Calculated properties

At the transition-state theory on optB88-vdW//r²SCAN+rVV10 (no better than guessing on published processes) level, the initial uptake of (benzene)(1,3-cyclohexadiene)ruthenium after the inhibitor (dimethylamino)trimethylsilane (100 Pa; a full layer wherever it stays) on clean Ru(0001) vs. SiOCH modelled as methylated a-SiO2 with 2.8 Si-CH3/nm² and 1.4 OH/nm² (gas-phase precursor at a pressure of 10 Pa) (remark: r2SCAN+rVV10 missed its lab check on sticking probabilities; first steps on ideal surfaces, not a film's selectivity; one patch of a glass that a learned potential made; the limits are for a further step that takes 1 s or no time; the slab may have a lower form; this approach missed its lab check on selectivity; uptake on Ru(0001) may be too high; uptake on SiOCH may be too low) shows a minimum log10 ratio of the uptake rate on Ru(0001) to that on SiOCH at 250 °C of 12.2, a minimum log10 ratio of the uptake rate on Ru(0001) to that on SiOCH at 350 °C of 10.5, a log10(uptake rate on Ru(0001) / uptake rate on SiOCH) at 250 °C, upper limit of 15.1 and a log10(uptake rate on Ru(0001) / uptake rate on SiOCH) at 350 °C, upper limit of 15.1.
According to LAK on r²SCAN geometries, an O atom (bonded to 2 In and 1 Ga; 3.11 Å from the defect) at an O vacancy holding one H (charge +1; as H on metal; the missing O was bonded to 2 In, 1 Ga and 1 Zn; nearest metals Ga at 1.8 Å, In at 2.2 Å, In at 2.3 Å, Zn at 2.4 Å and In at 3.6 Å) in amorphous InGaZnO4 quenched at 270 K/ps (remark: such values missed their lab check; a learned potential made the glass) has a ¹⁷O quadrupolar coupling constant C_Q of 3.88 MHz.
At the ωB97M-V/SMD//B3LYP-D4 level, the intermediate in the aqueous cleavage of the Si-O bond of Si(OH)2-O in the ring Si(OH)2O(SiH2O)2 (a cluster model of strained SiO2) by HF2⁻ (3 further explicit waters, etchant at 1 mol/L, associative path; at this point: adduct) shows a Si–O(leaving group) Wiberg bond index of 0.51, an IAO-derived charge of the silicon center of 1.90 e, an IAO-derived partial atomic charge on the O being displaced of -1.02 e and a new-bond Si–F Wiberg index of 0.49.
At the r²SCAN on r²SCAN+rVV10 geometries level, a surface N atom (bonded to 3 H and Si; donating an H bond to N, donating an H bond to Se; level with the adsorbate-free surface's top heavy atom) beside reacted H2Se (split into HSe (with no bond to the surface) and H (on N)) on NH2- and NH-covered beta-phase Si3N4(0001) (6.0 and 6.0 per nm², respectively) (coverage 0.67 × 10¹⁴ cm⁻²) (remark: other products may be lower) shows a ground-state Bader charge of N of -1.53 e and a Bader charge on N in the core-hole state, including the charge of the hole of -1.42 e.
At the CCSD(T)//PBE0-D3(BJ) level, the gas-phase reaction AlMe2(NHiPr) → AlMe2(NH2) + propene (remark: not checked against measurements) shows a ΔH^‡(298 K), single step of 306.0 kJ mol⁻¹.
At the r²SCAN with a full core hole level, an O atom (neighbours Ga at 1.82 Å (which has 4 O), Ga at 1.91 Å (5 O), In at 2.15 Å (6 O)) in a-In-Ga-O (cation ratio In:Ga = 3:1) (defect-free, melt-quenched sample 4, broadened by 1 eV, energy scale aligned to the experimental peak of ZnO) (remark: not checked against measurements; a learned potential made the glass) shows a peak absorption cross section at the oxygen K edge (1st peak out of 2) of 1.13 Mb and a X-ray absorption cross-section σ at the 2nd of 2 O K-edge peaks of 0.92 Mb.
At the transition-state theory on rev-vdW-DF2//r²SCAN+rVV10 level, the reaction SiMe2Cl2 → SiC2H6* + Cl* + Cl* (in which further bonds part too; SiMe2Cl2 = dichlorodimethylsilane) on clean (110) surface of tungsten (supercell area 1.13 nm², p_gas = 10 Pa) (remark: this method missed its lab check on sticking probabilities; other bonds change too) shows a log10(r_net / s⁻¹) per site at 150 °C, competing reactions neglected of 2.8, a log10(r_net / s⁻¹) per site at 250 °C, competing reactions neglected of 2.2, a log10(r_net / s⁻¹) per site at 350 °C, competing reactions neglected of 1.9 and a log10(r_net / s⁻¹) per site at 450 °C, competing reactions neglected of 1.6.
At the rev-vdW-DF2 level, the reaction Ti(N(CH3)2)2Cl* → Ti(N(CH3)2)2* + Cl* on N/Ti-terminated TiN(100) (remark: this method missed its lab check) shows an activation barrier relative to the adsorbed reactant of 1.03 eV.
At the scalar-relativistic PBE0 level, the Sc + Hf system (two neutral atoms in free space) (lowest-energy state found, with respect to the isolated atoms) (remark: not checked against measurements) shows a V(r = 0.3 Å) of 8564.1 eV, a V(r = 0.35 Å) of 5704.5 eV, a V(r = 0.4 Å) of 3901.9 eV, a V(r = 0.45 Å) of 2715.8 eV, a V(r = 0.5 Å) of 1936.5 eV and a V(r = 0.6 Å) of 1057.0 eV.
At the non-spin-polarized r²SCAN+rVV10//rev-vdW-DF2 level, the reaction Al(CH3)2Br* → Al(CH3)2* + Br* on Al3Ta(110) (remark: the same calculation in rev-vdW-DF2 missed its lab check; these minima needn't be the lowest) shows a forward reaction barrier relative to the local minimum directly before the TS of 0.133 eV and an ETS − E(local minimum just after the TS) of 0.061 eV.
At the r²SCAN+rVV10//rev-vdW-DF2 level, the elementary step SiBrCl* → SiCl* + Br* on the Si-terminated (210) surface of HfSi (cell with b < c < a) (remark: the same calculation in rev-vdW-DF2 missed its lab check) shows an activation barrier relative to the adsorbed reactant of 0.16 eV.
According to HSE06 ΔSCF on r²SCAN+rVV10 geometries, an O atom (in O2; bonded to O, and to C of the surface) of reacted O2 (turned into CH3O2 (with CH3 from the slab, on Si)) on α-cristobalite SiO2(101) with 4.9 Si-CH3 per nm² (coverage 0.61 per nm²) (remark: its lab check passed, but had no case like this; other products may be lower; less sure, as electrons probably drifted into a level that the hole pulls down) has an O 1s BE (vs. E_vac of the adsorbate-free surface, one-point calibration to experiment) of 538.93 eV and an O 1s BE shift from the substrate signal of 2.19 eV.